First-principles data

La$_6$NbO$_{12}$ (R$\bar{3}$)
functional: r2SCAN+D3(BJ)-ATM
calculated band gap: 0.0 eV

MoNi$_9$Ga$_2$ (P4/mmm), Va$_{\mathrm{Ga}}^{×}$ defect, cell size N$_{atoms}$ = 48
functional: DFT-PBEsol
electronic DOS in a window of about ±0.4 eV centered on the Fermi energy: 0.890 states/eV per atom

UReB4 (Cmmm), Hf substituting for U, 1 in 4
functional: DFT-HSE06
ΔE$_{sub}$: 0.0 eV

V$_2$CrCo (P4/mmm), Va$_{\mathrm{Cr}}^{×}$ defect, 32-atom simulation cell, with respect to the elemental phases
functional: r2SCAN+rVV10
remark: doubtful
E$_{form}$: 2.3 eV